Relaxed structures from a DFT study of these cases:
- an O vacancy with added NH near the interface of amorphous Al2O3 on amorphous SiO2
- an O vacancy near the interface of amorphous Al2O3 on amorphous SiO2

They can include metastable forms and reference structures, such as a clean host or a free molecule. Learned potentials proposed many of the starting structures, and made any amorphous part.

A periodic cell (Al52HNO147Si35, charge +2), relaxed in r2SCAN:
236
Lattice="11 0 0 0 11 0 0 0 24.3453" pbc="T T T"
Al 2.42 8.368 0.027
Al 5.361 0.982 0.121
Al 2.509 2.893 0.119
O 2.885 6.331 0.172
Si 7.128 7.396 0.229
O 4.22 8.679 0.348
O 1.059 1.927 0.359
Si 8.896 5.129 0.391
O 4.081 2.144 0.495
Al 6 4.797 0.562
O 2.407 10.262 0.583
Al 0.914 0.184 0.741
Al 10.53 2.783 0.817
O 7.654 4.325 1.128
O 9.449 1.518 1.176
O 6.07 6.523 1.164
Al 9.85 7.75 1.21
O 8.091 8.287 1.237
O 9.554 6.02 1.619
Al 3.858 9.98 1.602
O 5.147 0.178 1.732
O 1.874 7.965 1.677
O 2.636 3.687 1.758
Al 2.394 6.283 1.909
O 5.438 4.091 2.062
Al 4.174 2.928 2.163
O 10.911 3.517 2.386
O 0.636 10.83 2.488
Al 8.509 1.238 2.563
O 10.525 8.502 2.586
Al 7.412 9.069 2.818
O 7.498 10.813 2.781
O 1.173 5.509 2.917
Al 5.434 6.754 2.898
Al 1.276 9.155 2.859
Al 7.119 4.087 2.974
Al 10.329 5.135 2.957
O 5.801 8.442 2.954
O 7.098 2.255 3.103
Al 1.518 3.656 3.187
O 3.687 6.402 3.172
O 3.08 9.837 3.172
Al 5.93 0.844 3.256
O 4.422 1.98 3.625
O 8.759 4.392 3.668
Al 0.332 0.831 3.902
O 1.652 1.973 3.893
O 6.375 5.589 3.92
O 9.612 1.326 3.958
O 8.393 8.365 4.082
O 10.167 6.245 4.313
Al 10.203 7.986 4.315
O 2.746 4.052 4.438
O 0.987 8.519 4.503
Al 3.873 10.253 4.677
O 5.556 10.813 4.68
Al 3.041 5.735 4.775
Al 3.167 2.317 4.98
Al 9.133 5.158 5.338
Al 9.418 2.328 5.402
O 10.869 3.302 5.395
O 0.26 10.865 5.445
O 3.006 0.51 5.59
O 3.567 8.78 5.626
O 4.419 5.679 5.812
Al 6.229 5.919 5.752
Al 7.888 8.194 5.793
O 8.384 3.611 6.042
O 8.017 6.366 6.003
Al 1.877 8.305 5.966
O 1.999 6.563 6.121
O 7.988 10.015 6.116
Al 6.51 0.004 6.219
O 6.112 7.704 6.162
O 9.856 8.329 6.175
Al 9.717 10.384 6.423
Al 1.611 0.128 6.574
O 6.581 1.64 6.618
O 9.518 1.198 6.736
O 3.542 2.936 6.68
O 10.306 5.45 6.707
Al 4.737 8.5 6.901
Al 0 3.9 7.017
O 6.117 4.578 7.026
Al 7.122 3.148 7.156
Al 4.35 4.526 7.259
O 1.681 9.494 7.349
O 5.624 9.968 7.274
Al 9.817 6.889 7.591
O 1.276 1.43 7.698
O 1.564 4.208 7.675
Al 1.852 5.925 7.842
Al 2.535 2.781 8.245
O 10.116 10.463 8.194
Al 10.522 1.297 8.315
O 3.56 5.859 8.325
O 10.139 3.086 8.37
O 0.454 6.94 8.45
O 8.727 8.087 8.479
O 3.991 8.743 8.532
O 8.729 5.668 8.735
O 7.373 3.27 8.961
O 4.252 3.593 8.973
Al 2.421 9.375 9.014
Al 5.685 9.591 9.015
Al 8.895 9.679 9.168
Al 8.992 4.026 9.344
Al 7.711 6.952 9.37
O 7.313 10.367 9.38
O 6.209 7.899 9.616
O 5.039 0.113 9.717
Al 5.836 3.632 9.827
O 1.92 2.706 9.937
O 2.41 10.843 9.984
Al 3.723 5.312 10.119
O 1.759 5.429 10.139
O 10.834 1.034 10.198
Al 0.683 6.844 10.226
O 1.879 8.196 10.302
O 5.625 5.277 10.378
Al 6.63 0.657 10.527
Al 1.618 1.233 10.85
O 8.276 1.226 10.921
O 9.794 4.137 10.895
N 9.591 9.862 10.861
O 5.907 2.399 11.109
O 7.782 6.706 11.107
O 3.996 6.842 11.118
Al 4.024 10.812 11.123
Al 5.849 6.951 11.213
O 10.326 7.267 11.187
Si 9.655 0.522 11.267
Al 1.513 3.952 11.265
H 10.162 9.19 11.361
Si 2.929 7.963 11.614
O 3.315 4.138 11.674
O 3.701 9.296 11.863
O 5.799 10.915 11.951
O 3.084 0.964 12.083
Si 9.036 7.03 12.124
O 0.949 2.372 12.209
O 7.603 3.958 12.218
Si 9.178 4.275 12.394
Si 6.427 2.967 12.606
O 0.886 4.976 12.564
O 10.178 0.673 12.775
O 1.98 7.381 12.762
O 6.037 7.76 12.769
O 9.246 5.743 13.052
O 8.596 8.271 13.069
O 5.312 3.893 13.318
Si 3.702 4.028 13.276
Si 10.821 2.052 13.375
O 9.748 3.222 13.442
Si 6.092 0.246 13.513
O 6.852 1.694 13.511
Si 1.625 5.987 13.557
Si 3.244 1.099 13.724
Si 7.098 8.42 13.778
O 3.127 2.688 14.005
O 3.052 5.309 14.027
O 6.922 10.019 14.104
O 4.655 0.484 14.204
O 2.122 0.212 14.454
O 0.651 6.41 14.746
O 0.201 1.792 14.906
O 7.098 7.717 15.23
Si 1.08 0.641 15.626
O 0.227 10.393 16.137
Si 10.978 6.527 16.194
O 9.801 5.434 16.43
O 10.338 8.001 16.421
O 1.876 1.284 16.848
Si 6.891 7.843 16.83
O 5.414 7.302 17.203
Si 10.691 9.344 17.248
O 1.149 6.288 17.267
O 7.111 9.419 17.274
O 8.163 1.182 17.596
O 1.752 3.745 17.646
O 7.808 6.726 17.557
Si 8.846 5.51 17.745
O 8.196 4.009 17.949
O 3.232 8.347 17.907
Si 1.907 2.229 18.137
O 9.455 9.972 18.057
Si 7.974 10.582 18.067
Si 1.888 5.243 18.23
O 3.441 5.705 18.245
Si 4.24 7.125 18.27
O 0.734 8.984 18.411
Si 8.016 2.514 18.58
O 3.329 2.009 18.883
O 9.758 6.045 18.983
Si 2.219 8.997 18.98
O 0.769 1.753 19.219
O 6.532 2.272 19.228
O 2.618 10.514 19.272
O 7.294 10.751 19.542
O 1.144 5.226 19.683
O 9.062 2.426 19.846
O 4.742 7.27 19.824
Si 3.344 0.778 19.939
Si 6.341 0.929 20.141
O 4.844 0.373 20.238
Si 10.705 5.725 20.257
O 2.346 8.097 20.325
Si 0.82 1.393 20.813
Si 3.681 7.506 21.035
O 9.772 4.688 21.071
O 2.398 1.217 21.21
Si 9.588 3.122 21.222
O 10.982 0.093 21.274
O 0.01 6.829 21.365
O 0.065 2.572 21.622
O 6.64 1.335 21.652
O 3.378 6.178 21.892
O 4.297 8.611 22.043
O 9.929 8.968 22.112
O 8.55 2.849 22.432
Si 10.119 10.511 22.528
Si 0.026 7.86 22.589
O 8.695 0.236 22.725
Si 7.719 1.512 22.821
O 1.526 8.359 22.915
O 2.482 4.057 23.233
Si 3.433 5.347 23.272
Si 5.069 9.132 23.328
O 5.147 10.704 23.356
O 6.484 8.347 23.482
O 4.959 4.884 23.583
O 8.002 6.206 23.862
O 10.482 7.355 24.026
O 10.84 10.501 23.959
O 6.892 1.721 24.189
O 10.011 4.149 24.202

A periodic cell (Al52HNO147Si35, charge +2), relaxed in r2SCAN:
236
Lattice="11 0 0 0 11 0 0 0 24.3453" pbc="T T T"
Al 2.424 8.365 0.004
Al 5.405 0.967 0.116
Al 2.552 2.881 0.108
O 2.913 6.319 0.157
Si 7.166 7.375 0.214
O 4.228 8.671 0.335
O 1.099 1.93 0.368
Si 8.95 5.118 0.389
O 4.12 2.122 0.496
Al 6.053 4.772 0.558
O 2.405 10.259 0.581
Al 0.909 0.189 0.729
Al 10.569 2.778 0.834
O 7.706 4.31 1.133
O 9.503 1.505 1.196
O 6.117 6.503 1.163
Al 9.893 7.731 1.175
O 8.13 8.273 1.216
O 9.591 6.01 1.631
Al 3.865 9.985 1.569
O 5.175 0.159 1.738
O 2.702 3.692 1.744
O 1.904 7.961 1.667
Al 2.434 6.283 1.888
O 5.493 4.071 2.067
Al 4.227 2.907 2.155
O 10.971 3.52 2.399
O 0.646 10.839 2.488
Al 8.538 1.22 2.554
O 10.552 8.489 2.561
Al 7.456 9.046 2.787
Al 1.289 9.167 2.824
O 7.523 10.791 2.788
Al 5.484 6.736 2.884
Al 7.18 4.058 2.965
Al 10.37 5.125 2.967
O 1.255 5.522 2.964
O 5.852 8.42 2.967
O 7.124 2.226 3.112
O 3.738 6.404 3.146
Al 1.582 3.658 3.153
O 3.103 9.845 3.154
Al 5.968 0.814 3.256
O 4.457 1.956 3.631
O 8.806 4.335 3.68
Al 0.346 0.87 3.883
O 1.703 1.97 3.868
O 6.42 5.576 3.93
O 9.607 1.286 3.98
O 8.431 8.347 4.063
O 10.195 6.223 4.328
Al 10.238 7.953 4.277
O 2.796 4.043 4.435
O 1.003 8.544 4.48
Al 3.885 10.285 4.643
Al 3.033 5.744 4.711
O 5.583 10.8 4.726
Al 3.187 2.324 4.969
Al 9.132 5.125 5.304
Al 9.409 2.275 5.429
O 0.282 10.882 5.435
O 10.912 3.133 5.48
O 3.041 0.527 5.602
O 3.592 8.824 5.625
Al 6.229 5.905 5.725
O 4.4 5.724 5.8
Al 7.918 8.183 5.753
Al 1.895 8.324 5.929
O 8.363 3.568 6.05
O 8.061 6.357 6.062
O 1.985 6.582 6.079
O 6.141 7.697 6.105
O 8.018 9.995 6.117
O 9.87 8.317 6.165
Al 6.539 10.974 6.253
Al 9.76 10.339 6.375
Al 1.627 0.153 6.548
O 6.55 1.583 6.75
O 3.528 2.951 6.699
O 10.305 5.366 6.696
O 9.487 1.125 6.777
Al 4.786 8.499 6.845
Al 10.983 3.831 7.041
O 6.081 4.578 7.015
Al 7.082 3.137 7.15
Al 4.305 4.563 7.229
O 1.689 9.51 7.321
O 5.795 9.872 7.396
Al 9.723 6.788 7.513
O 1.279 1.413 7.721
O 1.531 4.21 7.705
Al 1.782 5.938 7.765
O 10.217 10.37 8.177
Al 10.525 1.26 8.29
Al 2.513 2.8 8.254
O 3.488 5.883 8.309
O 10.115 3.031 8.411
O 0.377 6.931 8.414
O 8.628 8.007 8.431
O 3.954 8.744 8.482
O 8.676 5.612 8.739
O 7.307 3.275 8.964
O 4.203 3.64 9.002
Al 2.388 9.401 8.976
Al 5.511 9.456 9.072
Al 9.09 9.498 9.087
Al 8.95 3.972 9.357
Al 7.633 6.866 9.372
O 5.216 0.064 9.738
O 6.185 7.918 9.666
Al 5.795 3.684 9.821
O 1.878 2.709 9.949
O 7.669 10.316 9.919
O 2.487 10.887 9.939
Al 3.655 5.326 10.09
O 10.791 0.919 10.176
O 1.701 5.456 10.172
Al 0.628 6.873 10.181
O 5.622 5.333 10.346
O 1.846 8.225 10.252
Al 6.61 0.837 10.653
Al 1.595 1.229 10.843
N 8.863 10.062 10.837
O 8.239 1.556 10.855
O 9.743 4.154 10.909
O 7.744 6.717 11.117
O 3.96 6.841 11.107
O 10.24 7.42 11.068
Al 4.042 10.85 11.121
Si 9.528 0.697 11.197
O 5.85 2.498 11.165
Al 1.474 3.963 11.27
Al 5.81 6.952 11.263
Si 2.89 7.973 11.568
O 3.282 4.159 11.675
H 8.562 9.497 11.655
O 3.732 9.285 11.755
O 5.769 0.02 12.009
O 3.063 0.963 12.084
Si 9.024 7.091 12.084
O 0.875 2.326 12.197
O 7.564 4.065 12.313
Si 9.162 4.329 12.415
O 0.848 4.96 12.589
O 10.023 0.681 12.713
Si 6.387 3.067 12.675
O 1.919 7.404 12.703
O 5.996 7.787 12.795
O 9.294 5.822 13.015
O 8.533 8.355 12.992
Si 3.639 4.077 13.284
Si 10.74 2.026 13.367
O 9.715 3.242 13.441
O 5.251 3.965 13.37
O 6.818 1.766 13.546
Si 1.567 6.022 13.548
Si 6.05 0.319 13.586
Si 3.189 1.135 13.734
Si 7.061 8.45 13.804
O 3.056 2.725 13.984
O 3.003 5.368 14.021
O 6.879 10.06 14.11
O 4.606 0.551 14.25
O 2.069 0.226 14.429
O 0.597 6.48 14.719
O 0.09 1.706 14.883
O 7.135 7.743 15.233
Si 1.032 0.616 15.632
Si 10.955 6.531 16.196
O 0.228 10.35 16.156
O 9.787 5.425 16.406
O 10.302 7.992 16.454
O 1.835 1.313 16.808
Si 6.903 7.843 16.848
O 1.16 6.271 17.218
O 5.412 7.314 17.167
Si 10.683 9.321 17.292
O 7.13 9.417 17.283
O 8.17 1.174 17.604
O 1.752 3.743 17.631
O 7.801 6.706 17.553
Si 8.848 5.494 17.744
O 8.2 3.995 17.939
O 3.236 8.349 17.895
Si 1.892 2.228 18.13
O 9.464 9.974 18.098
Si 7.981 10.584 18.096
Si 1.895 5.244 18.21
O 3.447 5.706 18.208
Si 4.246 7.127 18.247
O 0.739 8.946 18.431
Si 8.018 2.508 18.596
O 3.324 1.989 18.843
O 9.781 6.037 18.955
Si 2.232 8.985 18.985
O 0.762 1.74 19.206
O 6.532 2.271 19.23
O 2.616 10.509 19.257
O 7.288 10.752 19.559
O 1.156 5.236 19.66
O 4.766 7.257 19.795
Si 3.342 0.775 19.922
O 9.065 2.421 19.853
O 4.841 0.381 20.233
Si 6.34 0.94 20.159
Si 10.713 5.724 20.246
O 2.38 8.082 20.321
Si 0.814 1.38 20.81
Si 3.718 7.492 21.021
O 9.786 4.69 21.061
O 2.402 1.226 21.188
Si 9.597 3.126 21.229
O 0.012 0.062 21.263
O 0.027 6.844 21.33
O 0.071 2.563 21.615
O 6.637 1.332 21.67
O 3.434 6.162 21.881
O 4.338 8.601 22.022
O 9.92 8.951 22.133
O 8.558 2.866 22.44
Si 10.134 10.494 22.52
Si 0.038 7.853 22.573
O 8.722 0.249 22.704
Si 7.743 1.518 22.815
O 1.543 8.351 22.892
O 2.532 4.04 23.219
Si 3.474 5.334 23.264
Si 5.092 9.114 23.32
O 5.169 10.685 23.367
O 6.503 8.323 23.48
O 4.999 4.873 23.591
O 8.04 6.182 23.858
O 10.533 7.297 24.012
O 10.853 10.491 23.954
O 6.93 1.711 24.201
O 10.069 4.143 24.214

A periodic cell (Al52HNO147Si35, charge +2), relaxed in r2SCAN:
236
Lattice="11 0 0 0 11 0 0 0 24.3453" pbc="T T T"
Al 2.44 8.333 0.016
Al 5.411 0.962 0.137
Al 2.578 2.89 0.126
O 2.919 6.311 0.17
Si 7.175 7.381 0.253
O 1.132 1.931 0.367
Si 8.969 5.122 0.394
O 4.246 8.641 0.366
O 4.134 2.123 0.529
Al 6.072 4.777 0.57
O 2.433 10.235 0.571
Al 0.949 0.182 0.689
Al 10.596 2.785 0.808
O 9.515 1.52 1.149
O 7.727 4.314 1.144
O 6.118 6.504 1.184
Al 9.899 7.733 1.206
O 8.131 8.253 1.288
O 9.625 6 1.637
Al 3.882 9.979 1.573
O 1.878 7.936 1.671
O 5.191 0.15 1.76
O 2.72 3.716 1.758
Al 2.438 6.263 1.906
O 5.517 4.068 2.078
Al 4.241 2.92 2.18
O 0.006 3.526 2.375
O 0.688 10.832 2.446
Al 8.559 1.222 2.505
O 10.523 8.524 2.59
Al 7.456 9.061 2.842
Al 1.3 9.157 2.824
O 7.542 10.802 2.773
Al 5.488 6.731 2.902
Al 7.199 4.059 2.973
Al 10.391 5.116 2.984
O 1.271 5.521 3.025
O 5.863 8.412 3.018
O 7.161 2.226 3.121
Al 1.599 3.66 3.18
O 3.744 6.404 3.154
O 3.132 9.827 3.162
Al 6 0.818 3.267
O 4.501 1.953 3.644
O 8.836 4.293 3.688
Al 0.398 0.866 3.827
O 9.662 1.284 3.912
O 1.739 1.972 3.879
O 6.435 5.574 3.938
O 8.418 8.525 4.209
O 10.141 6.261 4.299
Al 10.234 7.988 4.304
O 2.852 4.035 4.43
O 1.025 8.517 4.467
Al 3.034 5.743 4.722
Al 3.945 10.24 4.651
O 5.659 10.786 4.753
Al 3.234 2.316 4.977
Al 9.421 2.365 5.292
Al 9.148 5.137 5.308
O 10.896 3.286 5.368
O 0.383 10.881 5.364
O 3.119 0.51 5.597
O 3.606 8.789 5.631
Al 6.237 5.911 5.737
O 4.403 5.756 5.815
Al 7.947 8.154 5.894
Al 1.899 8.309 5.928
O 8.357 3.583 6.033
O 8.056 6.34 6.041
O 1.98 6.569 6.094
O 6.157 7.696 6.19
O 9.925 8.37 6.15
Al 9.877 10.392 6.272
Al 6.503 10.979 6.339
Al 1.694 0.147 6.531
O 9.553 1.176 6.606
O 8.052 9.977 6.571
O 3.542 2.95 6.695
O 10.312 5.401 6.699
O 6.574 1.578 6.835
Al 4.75 8.445 6.898
Al 10.991 3.851 6.992
O 6.076 4.574 7.007
Al 7.102 3.155 7.16
Al 4.303 4.568 7.238
O 1.698 9.507 7.305
O 5.686 9.882 7.41
Al 9.761 6.777 7.594
O 1.294 1.429 7.659
O 1.532 4.205 7.684
Al 1.784 5.932 7.79
O 10.204 10.423 8.066
Al 10.53 1.265 8.205
Al 2.517 2.8 8.253
O 10.099 3.036 8.339
O 3.485 5.88 8.325
O 8.547 7.993 8.295
O 0.395 6.94 8.436
Al 8.681 9.705 8.448
O 3.92 8.702 8.529
O 8.737 5.65 8.79
O 7.316 3.337 8.963
O 4.191 3.632 8.992
Al 2.337 9.362 8.987
Al 5.471 9.472 9.109
Al 8.976 3.978 9.349
Al 7.671 6.918 9.402
O 7.466 10.401 9.608
O 5.065 0.088 9.719
O 6.192 7.942 9.698
Al 5.786 3.705 9.809
O 1.841 2.684 9.933
O 2.395 10.844 9.946
O 10.725 0.909 10.072
Al 3.629 5.319 10.119
O 1.674 5.432 10.174
Al 0.61 6.861 10.214
O 1.822 8.201 10.278
O 5.577 5.332 10.36
N 8.697 10.001 10.42
Al 6.499 0.853 10.586
Al 1.511 1.195 10.807
O 8.155 1.495 10.751
O 9.77 4.103 10.9
Si 9.423 0.574 11.009
O 5.79 2.494 11.129
O 7.725 6.69 11.135
O 3.938 6.84 11.129
O 10.226 7.344 11.114
Al 3.958 10.83 11.123
H 8.365 9.38 11.165
Al 1.426 3.925 11.265
Al 5.795 6.943 11.271
Si 2.856 7.956 11.598
O 3.243 4.136 11.669
O 3.67 9.283 11.807
O 5.752 10.977 11.954
O 3.015 0.968 12.066
Si 9.008 7.043 12.12
O 0.789 2.232 12.164
O 7.535 4.028 12.227
Si 9.138 4.261 12.393
O 9.91 0.534 12.534
Si 6.355 3.049 12.634
O 0.82 4.892 12.611
O 1.873 7.353 12.705
O 5.978 7.784 12.797
O 9.255 5.742 13.026
O 8.527 8.313 13.008
Si 10.608 1.857 13.262
O 5.227 3.945 13.347
Si 3.611 4.055 13.277
O 9.627 3.11 13.384
Si 6.037 0.294 13.532
O 6.798 1.744 13.488
Si 1.531 5.975 13.556
Si 3.163 1.12 13.714
Si 7.058 8.441 13.795
O 3.023 2.707 13.977
O 2.979 5.342 14.022
O 6.866 10.053 14.088
O 4.594 0.542 14.194
O 2.072 0.197 14.431
O 0.558 6.441 14.723
O 10.925 1.466 14.769
O 7.111 7.743 15.233
Si 0.978 0.549 15.589
Si 10.931 6.505 16.206
O 0.306 10.246 16.195
O 9.776 5.39 16.434
O 10.259 7.954 16.481
O 1.693 1.389 16.729
Si 6.887 7.84 16.843
O 1.153 6.282 17.217
O 5.39 7.329 17.171
Si 10.673 9.27 17.324
O 7.127 9.41 17.287
O 7.773 6.692 17.549
O 8.148 1.172 17.61
O 1.746 3.769 17.623
Si 8.824 5.489 17.76
O 3.209 8.35 17.918
O 8.174 3.993 17.965
Si 1.843 2.24 18.078
O 9.462 9.984 18.091
Si 7.972 10.579 18.096
Si 1.882 5.259 18.216
O 3.435 5.717 18.233
Si 4.234 7.137 18.257
O 0.691 8.868 18.494
Si 7.997 2.5 18.605
O 3.289 1.943 18.744
O 9.751 6.052 18.97
Si 2.196 8.965 19.012
O 0.73 1.776 19.181
O 6.513 2.264 19.247
O 2.548 10.502 19.254
O 7.272 10.742 19.559
O 1.132 5.243 19.661
O 4.77 7.267 19.802
Si 3.311 0.773 19.869
O 9.046 2.405 19.86
O 4.808 0.377 20.196
Si 6.315 0.923 20.158
Si 10.69 5.726 20.253
O 2.387 8.085 20.359
Si 0.8 1.405 20.777
Si 3.732 7.489 21.035
O 2.393 1.267 21.137
O 9.757 4.685 21.057
O 0.012 0.072 21.216
Si 9.574 3.122 21.228
O 0.017 6.819 21.362
O 0.051 2.564 21.615
O 6.606 1.292 21.68
O 3.449 6.154 21.89
O 4.365 8.577 22.052
O 9.944 8.959 22.108
O 8.528 2.861 22.434
Si 10.148 10.506 22.481
Si 0.039 7.856 22.581
O 8.729 0.246 22.678
Si 7.733 1.5 22.805
O 1.55 8.326 22.911
O 2.549 4.036 23.228
Si 3.489 5.331 23.272
Si 5.102 9.105 23.35
O 5.137 10.678 23.401
O 6.532 8.353 23.527
O 5.012 4.872 23.608
O 8.043 6.193 23.885
O 10.886 10.523 23.904
O 10.507 7.335 24.026
O 6.94 1.685 24.206
O 10.08 4.151 24.195

A periodic cell (Al52HNO147Si35, charge +1, net moment 1 μB), relaxed in r2SCAN:
236
Lattice="11 0 0 0 11 0 0 0 24.3453" pbc="T T T"
Al 2.401 8.394 0.021
Al 5.37 0.993 0.117
Al 2.519 2.905 0.121
O 2.89 6.336 0.174
Si 7.142 7.409 0.228
O 4.205 8.694 0.34
O 1.068 1.947 0.362
Si 8.921 5.147 0.398
O 4.093 2.156 0.498
Al 6.021 4.807 0.567
O 2.39 10.282 0.586
Al 0.89 0.208 0.74
Al 10.538 2.803 0.833
O 7.673 4.34 1.131
O 9.469 1.528 1.173
O 6.086 6.536 1.164
Al 9.867 7.756 1.201
O 8.106 8.301 1.232
O 9.563 6.034 1.637
Al 3.846 10.002 1.589
O 5.15 0.183 1.727
O 1.873 7.982 1.675
O 2.658 3.71 1.751
Al 2.4 6.301 1.907
O 5.458 4.106 2.068
Al 4.19 2.946 2.163
O 10.936 3.541 2.393
O 0.63 10.854 2.493
Al 8.52 1.255 2.55
O 10.523 8.522 2.58
Al 7.426 9.084 2.808
Al 1.268 9.181 2.847
O 7.506 10.827 2.772
Al 5.452 6.765 2.895
Al 7.15 4.098 2.98
Al 10.338 5.146 2.98
O 1.214 5.537 2.96
O 5.819 8.452 2.955
O 7.102 2.262 3.096
Al 5.941 0.852 3.244
Al 1.538 3.676 3.175
O 3.706 6.426 3.158
O 3.081 9.857 3.164
O 4.432 1.987 3.621
O 8.776 4.368 3.686
Al 0.331 0.87 3.9
O 1.672 1.987 3.88
O 6.387 5.608 3.926
O 9.605 1.335 3.962
O 8.397 8.395 4.087
O 10.168 6.263 4.321
Al 10.204 7.992 4.305
O 2.777 4.059 4.427
O 0.981 8.553 4.494
Al 3.027 5.754 4.739
Al 3.876 10.275 4.664
O 5.562 10.824 4.676
Al 3.171 2.333 4.971
Al 9.126 5.18 5.326
Al 9.409 2.353 5.397
O 10.888 3.269 5.421
O 0.261 10.892 5.447
O 3.016 0.528 5.592
O 3.56 8.802 5.617
Al 6.219 5.937 5.744
O 4.399 5.714 5.803
Al 7.885 8.213 5.788
Al 1.869 8.328 5.948
O 8.018 6.389 6.026
O 8.377 3.632 6.059
O 1.982 6.585 6.096
O 7.98 10.028 6.142
Al 6.502 0.023 6.218
O 6.108 7.723 6.16
O 9.854 8.35 6.178
Al 9.718 10.4 6.416
Al 1.614 0.151 6.565
O 6.552 1.653 6.638
O 9.5 1.206 6.733
O 3.526 2.957 6.683
O 10.3 5.454 6.712
Al 4.728 8.514 6.886
Al 10.981 3.905 7.017
O 6.092 4.6 7.026
Al 7.101 3.167 7.145
Al 4.321 4.558 7.241
O 1.677 9.512 7.34
O 5.61 9.983 7.269
Al 9.787 6.892 7.567
O 1.272 1.435 7.707
O 1.541 4.228 7.685
Al 1.816 5.949 7.798
Al 2.516 2.805 8.242
O 10.107 10.462 8.206
Al 10.51 1.304 8.295
O 3.519 5.887 8.316
O 10.128 3.089 8.38
O 0.432 6.963 8.438
O 8.694 8.09 8.471
O 3.982 8.757 8.527
O 8.707 5.675 8.743
O 7.347 3.286 8.958
O 4.225 3.632 8.976
Al 2.407 9.386 8.999
Al 5.656 9.609 9.006
Al 8.849 9.69 9.117
Al 8.973 4.031 9.333
Al 7.687 6.954 9.37
O 7.285 10.407 9.365
O 6.201 7.93 9.633
O 5.01 0.136 9.706
Al 5.812 3.663 9.813
O 1.908 2.724 9.938
O 2.397 10.849 9.981
Al 3.689 5.333 10.101
O 10.824 1.016 10.18
O 1.73 5.454 10.166
Al 0.659 6.875 10.209
O 1.865 8.215 10.292
O 5.607 5.304 10.369
Al 6.593 0.7 10.502
Al 1.6 1.246 10.831
O 8.25 1.286 10.887
O 9.766 4.129 10.895
N 9.332 9.906 10.915
O 5.884 2.428 11.102
O 7.761 6.706 11.111
O 3.976 6.859 11.111
Al 3.996 10.818 11.112
Si 9.636 0.596 11.23
Al 5.825 6.965 11.214
O 10.289 7.315 11.154
Al 1.501 3.966 11.265
Si 2.904 7.974 11.607
O 3.303 4.153 11.676
H 9.06 9.378 11.757
O 3.68 9.306 11.868
O 5.792 10.927 11.929
O 3.072 0.978 12.074
Si 9.028 7.021 12.11
O 0.928 2.366 12.203
O 7.583 3.977 12.237
Si 9.164 4.274 12.394
Si 6.405 2.982 12.604
O 0.868 4.955 12.59
O 10.137 0.686 12.749
O 1.954 7.377 12.746
O 6.017 7.755 12.778
O 9.253 5.746 13.043
O 8.574 8.271 13.051
O 5.291 3.899 13.327
Si 3.681 4.041 13.276
Si 10.804 2.051 13.37
O 9.727 3.218 13.443
Si 6.078 0.251 13.494
O 6.837 1.699 13.494
Si 1.604 5.989 13.559
Si 3.228 1.108 13.714
Si 7.077 8.412 13.787
O 3.108 2.695 14.001
O 3.038 5.322 14.031
O 6.913 10.022 14.078
O 4.642 0.489 14.186
O 2.11 0.216 14.445
O 0.637 6.428 14.747
O 0.175 1.772 14.897
O 7.101 7.728 15.239
Si 1.072 0.639 15.627
O 0.228 10.389 16.144
Si 10.971 6.531 16.202
O 9.793 5.44 16.429
O 10.334 8.006 16.429
O 1.872 1.3 16.832
Si 6.888 7.846 16.844
O 5.407 7.303 17.196
O 1.15 6.285 17.262
Si 10.688 9.345 17.263
O 7.109 9.424 17.28
O 8.167 1.187 17.6
O 1.742 3.746 17.648
O 7.804 6.727 17.564
Si 8.848 5.516 17.757
O 3.225 8.344 17.899
O 8.202 4.012 17.956
Si 1.898 2.229 18.139
O 9.452 9.976 18.063
Si 7.972 10.591 18.077
Si 1.882 5.243 18.236
O 3.436 5.703 18.243
Si 4.235 7.125 18.266
O 0.734 8.986 18.419
Si 8.018 2.518 18.594
O 3.324 2.011 18.874
O 9.772 6.06 18.977
Si 2.223 8.998 18.98
O 0.764 1.732 19.21
O 6.53 2.28 19.227
O 2.631 10.515 19.254
O 7.288 10.76 19.547
O 1.138 5.225 19.685
O 4.744 7.271 19.816
Si 3.344 0.781 19.934
O 9.063 2.421 19.854
O 4.844 0.388 20.237
Si 6.343 0.946 20.153
Si 10.697 5.727 20.267
O 2.355 8.1 20.322
Si 0.81 1.387 20.815
Si 3.689 7.513 21.035
O 9.753 4.693 21.066
O 2.395 1.215 21.2
Si 9.594 3.126 21.231
O 10.984 0.086 21.274
O 0.019 6.83 21.366
O 0.081 2.589 21.604
O 6.643 1.34 21.661
O 3.398 6.185 21.895
O 4.317 8.622 22.029
O 9.921 8.958 22.124
O 8.571 2.844 22.448
Si 10.117 10.499 22.529
Si 0.029 7.864 22.592
O 8.693 0.227 22.723
Si 7.732 1.512 22.824
O 1.536 8.362 22.899
O 2.506 4.061 23.227
Si 3.446 5.357 23.278
Si 5.067 9.143 23.327
O 5.134 10.715 23.357
O 6.482 8.361 23.491
O 4.975 4.9 23.59
O 8.019 6.221 23.866
O 10.517 7.336 24.036
O 10.844 10.499 23.957
O 6.901 1.724 24.193
O 10.036 4.172 24.212
